According to DFT-HSE06, monoclinic Ba₄PdP (P2/m) has a density of states within about 0.4 eV of the Fermi level of 0.583 states/eV per atom.